Formula; Space group; System; Theory; Remark; Result
AlN (wurtzite), Ga content 12.5% and Gd content 12.5% of cation sites; -; zero stress, single Al36Ga6Gd6N48 SQS, homogeneous polarization switching via the nonpolar h-BN-like phase; PBEsol; -; half the switched polarization along c 124.7 μC/cm2
zinc-blende GaP; -; P vacancy defect, M_tot = 1 μ_B at q = +2, M_tot = 0 μ_B at q = +1; r2SCAN; "one charge is never the lowest (negative U); one charge would lose its carrier to a band; from an extrapolated curve; such values missed their lab check"; "lattice relaxation energy in charge state +2, starting from the relaxed structure of charge state +1 0.57 eV; SHR in charge state +2, from the geometry of charge state +1 53"
hafnon (HfSiO4); -; complex of substitutional Al on the Si site and substitutional Ti on the Hf site, charge 0, spin 1/2, about Cs symmetry, nucleus: Al with 4 O at 1.70 to 1.83 Å, part of the defect, 1.83 Å from the atom with the most spin; HSE06; the isotropic part lacks core polarization; "²⁷Al principal hyperfine constant Aii (smallest in magnitude) -18.2 MHz; principal ²⁷Al hyperfine coupling of second-largest magnitude -22.3 MHz; largest-magnitude principal component of A(²⁷Al) -22.9 MHz"
TiSi2; #63; substitutional Fe on the Si site, most favorable crystallographically distinct site, rich conditions limited only by the pure elements or spontaneous vacancies, no other intermetallics or compounds included; r2SCAN; not checked against measurements; "heat of solution of bulk iron at the Ti-rich limit -0.25 eV; heat of solution of bulk iron at the Si-rich limit 0.46 eV"
hydroxylated hexagonal La2O3(0001), with 10.0 OH per nm²; -; "N atom (in C6H18N3Zr; bonded to 2 C and Zr; accepting an H bond from O; one of 3 alike) of the adsorbed product of the step O-H* + Zr(NMe2)4 → O-Zr(NMe2)3* + HNMe2, coverage 0.83 per nm²"; r²SCAN on r²SCAN+rVV10 geometries; "one of several forms of this termination; the surface is metastable, as it has a lower form; the product may have lower forms"; "Bader charge on N in the ground state -1.30 e; spread of initial-state N 1s binding-energy shifts over like sites (maximum minus minimum) 0.25 eV"
ordered Mg0.25Zn0.75Se; #215; Al interstitial, atomically ordered alloy, growth limit most favourable to defect formation, aluminum chemical potential of -0.07 eV measured from the element; r²SCAN with HSE06 band edges; "a lower state may be missing; an unsure finite-size correction; not checked against measurements"; "formation energy in the +3 charge state with the Fermi level at the valence band maximum -1.98 eV; ΔHf (EF = E_VBM + Eg/2) 1.98 eV"
AlRh; #221; solute Cr atoms, element-rich limits at μi = μi(pure element) or where a vacancy formation energy reaches zero, other compounds neglected; RPBE on r²SCAN geometries; the same calculation in r2SCAN missed its lab check; "equilibrium Ea for Al-vacancy-assisted diffusion from the ground-state site, Rh-rich 2.73 eV; equilibrium Ea for Al-vacancy-assisted diffusion from the ground-state site, Al-rich 5.56 eV"
Cl-terminated (-111) surface of monoclinic HfO2 with 9.2 Cl atoms per nm²; -; ligand transfer Cl* + HI → I* + HCl, which hands I to a top Hf atom (originally bonded to 4 O and 3 Cl), 1.31 nm² surface cell; rev-vdW-DF2//r²SCAN+rVV10; "not checked against measurements; a far lower form of the product probably exists; includes the strain of a crowded layer; the product has a lower form"; "reaction energy from the separated reactants to the separated products 1.51 eV; energy of the desorbed gaseous product relative to its adsorbed state 0.58 eV"
the reaction 4 Ti(CH3)Cl3(g) + Al(CH3)3(g) → TiAl(s) + 3 TiCl4(g) + 7 CH3(g); -; -; CCSD(T) with measured sublimation enthalpies and rev-vdW-DF2's formation energy of the solid; -; ΔrH(298 K) 11.06 eV
adsorbate-free Cu(100); -; "O atom (bonded to O, and to 2 Cu of the surface; one of 2 alike) of intact adsorbed O3, at a coverage of 0.99/nm²"; PBEsol ΔSCF on r²SCAN+rVV10 geometries; "not checked against measurements; at best metastable, as a reacted form is lower"; O 1s XPS BE shift (ref. O bonded to O in O3 gas, adsorbate-free surface WF added) -6.02 eV
gaseous TiH(vinyl)3; -; name: hydridotrivinyltitanium; ωB97X-D3(BJ); -; "center-to-ligand Ti-H separation 1.750 Å; center-to-ligand Ti-C separation 2.011 Å; angle between two Ti–C bonds 95 degrees; carbon–titanium–hydrogen angle 121 degrees"
reaction of TaBr5 with CH3SH to form Ta(CH3S)Br4 and HBr in the gas phase; -; -; ωB97M-V//ωB97X-D3(BJ); -; "κ_Eck at 100 °C for the highest-lying TS 1; κ_Eck at 200 °C for the highest-lying TS 1; κ_Eck at 300 °C for the highest-lying TS 1; κ_Eck at 400 °C for the highest-lying TS 1"
TMS-functionalized α-cristobalite SiO2(101) with 2.4 O-TMS and 2.4 OH per nm²; -; "C atom (in a molecule with no bond to the surface; bonded to H and 2 N) of intact adsorbed imidazole, at a coverage of 0.61/nm²"; r²SCAN ΔSCF on r²SCAN+rVV10 geometries; "its lab check passed, but had no case like this; one of several forms of this termination"; EB(C 1s) (adsorbate-free surface E_vac = 0, calibrated to one experimental line) 291.15 eV
gaseous Ni(CO)2(py); -; name: dicarbonyl(pyridine)nickel; binary-encounter-Bethe (BEB) theory on G0W0 levels//ωB97X-D3(BJ); not checked against measurements; "electron-impact TICS at 50 eV 21.8 Å²; electron-impact TICS at 70 eV 23.8 Å²; electron-impact TICS at 100 eV 24.1 Å²; electron-impact TICS at 200 eV 20.6 Å²; electron-impact TICS at 500 eV 13.1 Å²; electron-impact TICS at 1000 eV 8.22 Å²"
cassiterite (SnO2); -; substitutional Pd on the Sn site, charge -1, spin 1/2, about C2h symmetry, nucleus: O with 2 Sn at 1.99 to 2.00 Å and 1 Pd at 2.19 Å, 2.19 Å from the atom with the most spin, mean of 2 alike; DD-PBE0 on HSE06 geometries; -; "isotropic part of the ¹⁷O hyperfine tensor -95.7 MHz; A_dip(¹⁷O) (A∥ = A_iso + 2A_dip) -19.9 MHz; eQV_zz/h at the ¹⁷O nucleus 6.65 MHz; spin density integrated over the atom's Voronoi cell 0.124 electrons"
MgO; Fm-3m; S migration by the vacancy mechanism, path: the lowest for long-range travel, on O's site, paired with a vacancy of O, charge 0; r2SCAN; "a rival form or path lies close; not checked against measurements"; "ΔVm (> 0 if the migration barrier rises under compression) 8.3 Å3; minimum ∂Em/∂ε_biax over orientations, (001) plane, tensile strain positive -202 meV/%; dE_m/dε for in-plane biaxial strain, (001) plane (ε > 0 in tension, max. over orientations) -78 meV/%; min. dE_m/dε over orientations (uniaxial stress ∥ [110], tensile ε > 0) -212 meV/%; upper limit over orientations of the slope of hopping barrier versus tensile strain, uniaxial loading along [110] 20 meV/%"